Simulation summary

elpasolite Cs$_2$NaYF$_6$ (Fm$\bar{3}$m, cubic); DFT (PBEsol); lowest zone-center optical phonon frequency (negative if imaginary): 64.89 cm-1